Computed values

bare cubic TaN(100), distorted versus amorphous SiO2 with 4.1 OH per nm², initial uptake of Hf(NO3)4 with no inhibitor, precursor pressure at the surface 10 Pa / transition-state theory on r2SCAN+rVV10 (no better than guessing on published processes) (remark: this method missed its lab check on sticking probabilities; first steps on ideal surfaces, not a film's selectivity; one patch of a glass that a learned potential made; the limits are for a further step that takes 1 s or no time; the slab has a lower form; this approach missed its lab check on selectivity; uptake on TaN(100) may be too high) / lower limit of lg(r_TaN(100)/r_SiO2) at 150 °C: 0.0 / upper limit of log10 of the uptake rate on TaN(100) over that on SiO2 at 150 °C: 1.8